Y2RuF2 [I4/mmm] was studied in r²SCAN, where its electronic DOS in a window of about ±0.2 eV centered on the Fermi energy equals 0.196 states/eV per atom.
A film with its surfaces parallel to the (010) planes of AlCu (about 8 Å thick (on the ordered crystal's own axes), with In for the outermost Al) was studied in HISS, where its WF equals 4.35 eV.
Within PBEsol, the (110) surface plane of Sc5Ag4In [P4/mmm] (4.8 Å film) is found to have a surface energy σ of 1.26 J/m2.
Within HSE06, the (11-20) surface plane of CrWN2 [R3m] (4.3 Å film) (remark: not the ground state) is found to have a WF of 4.20 eV.
Within mBJ, Na3Ba3AsSb2 [P-62m] is found to have a hole effective mass (harmonic mean over directions) of 0.362 m₀.
Within PET-OMAD-S (machine-learned potential), NbTi2C3 [P-3m1] is found to have a volume of 10.3 A^3/atom.
Within SCAN+rVV10, SrNiCu2 [R-3m] is found to have an electronic DOS in a window of about ±0.2 eV centered on the Fermi energy of 0.468 states/eV per atom and a Fermi velocity averaged over the Fermi surface of 5.219 10⁵ m/s.
Cs2Tl3IBr4 [Cm] was studied in PET-MAD-S 1.6+D3(BJ) (machine-learned potential), where its v_t (polycrystal) equals 0.822 km s⁻¹ and its Debye temperature (elastic) equals 79.57 K.
Vanadium on the In site in Nb3In [Pm-3n] (1 in 8) was studied in MS1, where its electronic DOS in a window of about ±0.4 eV centered on the Fermi energy equals 1.148 states/eV per atom.
Within HSE06, the (110) surface plane of TiTa4Nb5 [P4/mmm] (9.3 Å film) is found to have an electronic DOS in a window of about ±0.2 eV centered on the Fermi energy of 1.050 states/eV per atom.
The (10-10) surface of Y6MnSn2 [P-62m] (7.0 Å film) was studied in MACE-MPA-0 (machine-learned potential), where its surface energy σ equals 0.92 J/m2.
Within r²SCAN, the (11-20) surface of TiIrGe [P-6m2] (10.6 Å film) is found to have a surface energy σ of 2.10 J/m2.